- Mg3GaN (space group Pm-3m): AM05 N(E) within ~0.2 eV of EF 0.310 states/eV per atom
- Sn2LaGe2 (space group P-3m1), on the lattice of LaGa2Ge2: DFT-HSE06 N(E) within ~0.2 eV of EF 0.440 states/eV per atom
- Al3Mn (space group Pm-3m), at 12 GPa: r²SCAN+SOC N(E) within ~0.2 eV of EF 0.451 states/eV per atom, maximum local spin moment 2.280 μB, largest orbital moment magnitude on any atom 0.009 μB
- GaAgHf4N2 (space group P-6m2): r²SCAN+SOC N(E) within ~0.2 eV of EF 0.362 states/eV per atom
- SiSe2F5 (space group C2/m): DFT (LDA) N(E) within ~0.2 eV of EF 0.126 states/eV per atom
- Al2Mg6N (space group Fm-3m), on the lattice of Mg6In2N: WC N(E) within ~0.2 eV of EF 0.456 states/eV per atom
- Zr3Ga (space group P63/mmc): TPSS N(E) within ~0.2 eV of EF 0.897 states/eV per atom
- GaZn2AuSr (space group I4mm): PBEsol+D3 N(E) within ~0.2 eV of EF 0.493 states/eV per atom
- In2Co2LaB (space group P4/mmm): SOGGA N(E) within ~0.2 eV of EF 0.587 states/eV per atom, spin polarization around the Fermi energy 21.96 %, maximum local spin moment 0.665 μB
- ordered Zr0.5Ti0.5Te2 (space group P2/m): r²SCAN+rVV10 (remark: doubtful) N(E) within ~0.2 eV of EF 0.303 states/eV per atom
- W3Ru2CN4 (space group P3m1): AM05 N(E) within ~0.2 eV of EF 0.610 states/eV per atom, spin polarization around the Fermi energy 1.55 %, maximum local spin moment 0.117 μB
- NiRh3Ca2 (space group R-3m): WC N(E) within ~0.2 eV of EF 0.916 states/eV per atom
- Pd2YGe2 (space group I4/mmm): LDA (VWN) N(E) within ~0.2 eV of EF 0.524 states/eV per atom
- ZnVZr (space group P4/nmm), at 2.5 GPa: WC N(E) within ~0.2 eV of EF 0.973 states/eV per atom
- SrCu3O4 (space group Cmmm), -0.5% uniaxial strain along [010]: DFT-PBEsol N(E) within ~0.2 eV of EF 0.319 states/eV per atom, spin polarization around the Fermi energy 0.23 %, maximum local spin moment 0.168 μB
- HgCu2GeTeSSe2 (space group P1): DFT-PBEsol N(E) within ~0.2 eV of EF 0.066 states/eV per atom